{"formula": "amorphous Si28B6P4O75 (BPSG, 3 B : 2 P : 14 Si)", "case": "reaction Si-O + HF → Si-F + H-O of one molecule with one Si-O bond, mean over 3 typical bonds", "xc": "rev-vdW-DF2 on r2SCAN+rVV10 geometries", "remark": "barely checked against measurements; the glass is a bond-switching model; probably about 0.2 eV too low, to judge by coupled cluster on molecules", "transition-state energy (relative to the free gas and the empty glass) [eV]": 1.00, "activation barrier (from the molecule's lowest state beside the bond) [eV]": 1.23}
{"formula": "H:Si(110) surface", "case": "reaction GaCH3(g) + H* → GaH(CH3)* (insertion in a surface bond) at a surface Si atom, 1.25 nm² cell", "xc": "transition-state theory on HSE06-D3(BJ)//r2SCAN+rVV10 with a CCSD(T) cluster correction", "remark": "not checked against measurements", "log10 of the rate of crossing the barrier in s⁻¹ (from the gas at 1 Torr, per free site, 400 °C)": -1.1, "log10 of the rate of crossing the barrier in s⁻¹ (from the gas at 1 Torr, per free site, 600 °C)": -0.3, "log10 of the rate of crossing the barrier in s⁻¹ (from the gas at 1 Torr, per free site, 800 °C)": 0.3, "log10 of the rate of crossing the barrier in s⁻¹ (from the gas at 1 Torr, per free site, 1000 °C)": 0.7, "log10 of the rate constant of crossing the barrier in s⁻¹ (from the adsorbed state, 400 °C)": 6.2, "log10 of the rate constant of crossing the barrier in s⁻¹ (from the adsorbed state, 600 °C)": 7.5}
{"formula": "gas-phase dissociation Mo(NtBu)Cl2 → MoCl2 + NtBu", "xc": "r2SCAN-D4//ωB97X-D3(BJ)", "remark": "not checked against measurements", "bond dissociation energy at 0 K [eV]": 4.86}
{"formula": "a-InGaZnO4 at a low density of 5.24 g/cm³", "case": "Ga atom (neighbours O at 1.84, 1.85, 1.86 and 1.86 Å; nearest metal In at 3.04 Å; 1.95 Å from the defect) at an O vacancy (charge +2; the missing O was bonded to 2 In, 1 Ga and 1 Zn; nearest metals Zn at 1.9 Å, Ga at 2.0 Å, In at 2.3 Å, In at 3.1 Å and In at 3.6 Å)", "xc": "HSE06 ΔSCF on r2SCAN geometries", "remark": "not checked against measurements; a learned potential made the glass; includes a lasting rearrangement of the glass; without the cell's charged background, about 0.2 eV higher per unit of positive charge", "core-level Ga 2p binding-energy shift (relative to its element's mean in the defect-free film) [eV]": -0.59}
{"formula": "amorphous In-Ga-Zn oxide (In:Ga:Zn = 2:1:2)", "case": "In atom (neighbours O at 2.10, 2.12, 2.15, 2.24 and 2.32 Å; nearest metal Zn at 2.99 Å; 3.68 Å from the defect) at interstitial H (charge 0; as H on metal; nearest metals Zn at 1.7 Å, Zn at 1.8 Å, In at 2.9 Å, In at 3.3 Å and In at 3.5 Å)", "xc": "r²SCAN", "remark": "a learned potential made the glass; the structure isn't a minimum in HSE06; this method's Ga and In couplings were 30 to 70% too small in two measured radicals; the isotropic part lacks core polarization; this form is never the stable one in HSE06", "isotropic ¹¹⁵In hyperfine coupling [MHz]": -40.3, "principal ¹¹⁵In hyperfine value (smallest in size) [MHz]": -39.5, "principal ¹¹⁵In hyperfine value (middle in size) [MHz]": -40.3, "principal ¹¹⁵In hyperfine value (largest in size) [MHz]": -41.1}
{"formula": "the reaction CoCp(CO)* → Co(CO)* + (Cp)* on Co(0001)", "xc": "harmonic transition-state theory on r2SCAN+rVV10//rev-vdW-DF2", "remark": "the same calculation in rev-vdW-DF2 missed its lab check on barriers; the saddle has no imaginary mode on a rigid slab; its magnetic state may differ from rev-vdW-DF2's; the barrier may be far too high, as the path may not begin at the reactant's lowest pose", "log10 of the forward rate constant in s⁻¹ (200 °C)": 6.4, "log10 of the forward rate constant in s⁻¹ (300 °C)": 7.6, "log10 of the forward rate constant in s⁻¹ (400 °C)": 8.5, "log10 of the backward rate constant in s⁻¹ (300 °C, per site at unit coverages)": 10.0}
{"formula": "CH3C(CH2)NCCH2 adsorbed on Si-terminated CoSi2(111)", "xc": "rev-vdW-DF2", "remark": "this method missed its lab check on binding energies", "harmonic free energy of adsorption at 10 Pa (200 °C) [eV]": -0.84, "harmonic free energy of adsorption at 10 Pa (300 °C) [eV]": -0.54, "harmonic free energy of adsorption at 10 Pa (400 °C) [eV]": -0.24}
{"formula": "beta-Si3N4", "case": "As on the N site (As_N), charge -1, spin 1/2, on the N site with 3 Si at a mean 1.74 Å, about C1 symmetry, nucleus: Si with 4 N at 1.71 to 1.74 Å, 3.2 Å from the atom with the most spin", "xc": "PBEsol on HSE06 geometries", "remark": "this charge is never the stable one", "net spin on the atom (in its Voronoi cell) [electrons]": 0.034}
{"formula": "zinc-blende GeSi", "sg": "F-43m", "case": "Cr on Ge's site, ordered model, neutral, 2 unpaired electrons, 1e20 defects/cm³", "xc": "HSE06 (partly with r2SCAN force constants) + T-matrix and Boltzmann transport", "remark": "the same calculation in r2SCAN missed its lab check; leaves out scattering by the defect's spin or reorientation; from a small supercell, whose images affect the defect strongly; the real, disordered material conducts heat much less well", "lattice thermal conductivity at 200 K [W/(m K)]": 73.8, "lattice thermal conductivity at 400 K [W/(m K)]": 43.6, "lattice thermal conductivity at 600 K [W/(m K)]": 32.8}
{"formula": "CH2C(O)CHC(C)O adsorbed on Mo(321)", "xc": "rev-vdW-DF2", "remark": "this method missed its lab check", "formation energy (against CH4(g), H2O(g) and H2(g)) [eV]": 2.60}
{"formula": "cubic Rh", "sg": "Fm-3m, No. 225", "case": "Rh-vacancy-assisted migration of Rh-site Mg, path: the lowest for long-range travel", "xc": "r²SCAN", "migration barrier [eV]": 1.91}
{"formula": "decomposition of surface-bound Cu(CF3C(O)CC(CF3)O) to adsorbed Cu and adsorbed CF3C(O)CC(CF3)O on copper (111)", "xc": "RPBE//rev-vdW-DF2", "activation barrier from the adsorbed reactant [eV]": 0.17}